Simulation summary

dimerized Si(100) (2×1) with a monolayer of H, one on each dimer atom, surface Si atom (bonded to H and Si, and to 2 C of the adsorbate; 2.4 Å above the adsorbate-free surface's top heavy atom) beside reacted InMe3 (split into CH3In (on Si) and 2 × CH3 (on Si)), coverage 0.85 per nm² by PBEsol ΔSCF on r2SCAN+rVV10 geometries (remark: its lab check passed, but had no case like this; other products may be lower) → core-level Si 2p3/2 binding energy (from the vacuum level of the adsorbate-free surface, calibrated to one measured line) 104.83 eV, core-level Si 2p3/2 binding-energy shift (relative to the substrate's own line) 0.84 eV
amorphous SiO2 with 2.1 OSiMe3 and 2.1 OH per nm², surface Si atom (bonded to O and 2 C, and to O of the adsorbate; 1.2 Å below the adsorbate-free surface's top heavy atom) beside reacted HCOOH (turned into C2H5O2 (with CH3 from the slab, on Si)), coverage 0.69 per nm² by PBEsol ΔSCF on r2SCAN+rVV10 geometries (remark: its lab check passed, but had no case like this; one small patch, and a learned potential made the glass; the surface is metastable, as it has a lower form; other products may be lower) → core-level Si 2p3/2 binding energy (from the vacuum level of the adsorbate-free surface, calibrated to one measured line) 106.15 eV, core-level Si 2p3/2 binding-energy shift (relative to the substrate's own line) -1.98 eV
bare (010) surface of NiSi (space group Pnma, b < a and b < c), surface Si atom (bonded to 4 Ni and Si, and to C of the adsorbate; 0.2 Å above the adsorbate-free surface's top heavy atom) beside reacted AlHMe2 (split into CH4Al (on Ni and Si) and CH3 (on Si)), coverage 0.89 per nm² by RPBE ΔSCF on r2SCAN+rVV10 geometries (remark: its lab check passed, but had no case like this; the thin slab distorts; the surface is metastable, as it has a lower form; other products may be lower) → core-level Si 2p3/2 binding energy (from the Fermi level, calibrated to one measured line) 99.51 eV, core-level Si 2p3/2 binding-energy shift (relative to the substrate's own line) -0.17 eV
clean CoSi$_2$(111) with the surface stacking sequence Si/Co/Si, surface Si atom (bonded to 2 Co and Si, and to O of the adsorbate; 0.1 Å above the adsorbate-free surface's top heavy atom) beside reacted N2O (split into N2 (on Co) and O (on Si)), coverage 0.91 per nm² by r2SCAN ΔSCF on r2SCAN+rVV10 geometries (remark: its lab check passed, but had no case like this; other products may be lower) → core-level Si 2p3/2 binding energy (from the Fermi level, calibrated to one measured line) 99.17 eV, core-level Si 2p3/2 binding-energy shift (relative to the substrate's own line) -0.22 eV, initial-state part of the Si 2p3/2 shift (relative to the substrate's own line) -0.08 eV, final-state (screening) part of the Si 2p3/2 shift (relative to the substrate's own line) -0.14 eV